Calculated properties

SbTe in Fm-3m / r2SCAN+rVV10 / compression modulus: 58 GPa
Fe7Ni2 in P-3m1 / phonons alone in PBEsol, with the spins held in order, at 300 K / electron mean free path due to electron-phonon scattering at 300 K: 35.0 nm / phonon-limited electrical resistivity at 300 K: 5.84 uOhm cm
K2Zn5As4 in Cmcm, (010) face / r2SCAN+rVV10 / surface energy γ: 0.64 J/m²
As2Se2S in C2/m / the Bethe-Salpeter equation for an X-ray absorption spectrum (on r2SCAN's bands) / BSE absorption cross-section at the first S K-edge peak: 0.35 Mb
strontium orthoborate in R-3c / r²SCAN / static relative permittivity: 9.5
Lu2ZnS4 in Pnma / r²SCAN / r2SCAN-BTE κl ∥ a at 300 K: 3.85 W m-1 K-1 / κL along b at 300 K (r2SCAN, phonon BTE): 5.19 W m-1 K-1 / lattice thermal conductivity along [001] at 300 K obtained by solving the BTE with r2SCAN force constants: 5.16 W m-1 K-1 / phonon mean free path at which the normalized cumulative κL reaches 0.5 (BTE with r2SCAN, T = 300 K): 134.7 nm / Tr(κL)/3 of the isotopically pure material at 300 K (BTE, r2SCAN functional): 4.76 W m-1 K-1 / fractional four-phonon contribution to the inverse lifetime of heat-carrying phonons at 300 K from Boltzmann transport theory at the r2SCAN level: 7.1 %
Ba3ZnO in Pm-3m / r²SCAN / cell volume per atom: 32.6 A^3/atom
Fe2Co2Al in R-3m, (0001) face / r²SCAN / surface energy γ: 2.70 J/m²
CuSbSe in Pmn21 / the Boltzmann equation for a metal (on r2SCAN's electron-phonon coupling, with PBEsol's spin-orbit correction) / electron mean free path λ at 300 K (r2SCAN, with any SOC correction): 4.8 nm / intrinsic (phonon-limited) resistivity ρe-ph at T = 300 K (r²SCAN plus SOC correction, if any): 51.66 uOhm cm / r2SCAN resistivity of a square wire of width 8 nm at 300 K, including any spin-orbit correction: 56.0 uOhm cm / r2SCAN Drude scattering time τ of electrons at 300 K, including any SOC correction: 6.4 fs / ratio of the largest to the smallest principal resistivity: 2.19 / e-ph-limited resistivity at 300 K, minimised over current direction: 42.28 uOhm cm
SrRhBi2 in Cmcm / r2SCAN+rVV10 / formation energy: -0.57 eV/atom
Te2SO7 in Pmn21 / HSE06 / computed minimum vertical gap between the valence and conduction bands: 5.03 eV
ZnMo2O7 in P21 / r²SCAN / hydrostatic piezoelectric strain constant: 20.8 pC/N / highest piezoelectric charge constant in shear: 13.5 pC/N / max. thickness-shear k²: 2.0 %
GaCrO3 in C2/c, (110) face / r2SCAN+U / surface energy γ: 1.39 J/m²
Co3GaGe2 in P6/mmm / r²SCAN / minimum Grüneisen parameter of zone-center modes above 50 cm⁻¹: -0.12 / Grüneisen parameter γ of the highest Γ-point mode: 1.84 / pressure coefficient dν/dP of the highest optical mode at Γ: 4.34 cm⁻¹ per GPa / ω_max(Γ) without LO-TO splitting: 343 cm⁻¹ / Raman pressure coefficient ∂ω/∂p (highest-frequency Raman line): 1.81 cm⁻¹ per GPa / bulk modulus from hydrostatic compression: 145 GPa
chalcopyrite zinc tin diphosphide in I-42d, temperature: 300, grain: 20, mass of: Sn, mass: 72.6 / Boltzmann equation in r2SCAN, with Sn's mass set to 72.6 / share of κ_lat due to interband phonon tunnelling at 300 K (r2SCAN, Boltzmann equation, mass substitution on one element): 0.78 % / four-phonon scattering fraction for heat-carrying modes at 300 K from the Boltzmann transport equation with r2SCAN and an altered atomic mass for one element: 11.7 % / κ-weighted median phonon MFP at 300 K with mass substitution on one element (Boltzmann transport, r2SCAN meta-GGA): 383.3 nm / r2SCAN phonon thermal conductivity in the a direction at 300 K from Boltzmann transport theory with one element's mass artificially altered: 37.56 W m-1 K-1 / phonon thermal conductivity along the b axis at T = 300 K from r²SCAN Boltzmann transport calculations with the mass of one atomic species modified: 37.56 W m-1 K-1 / phonon thermal conductivity in the c direction at 300 K from the BTE with r2SCAN force constants and one element assigned a different mass: 37.36 W m-1 K-1
Bi3O3S in R-3 / r²SCAN / G-modulus: 25 GPa / tensile modulus: 59 GPa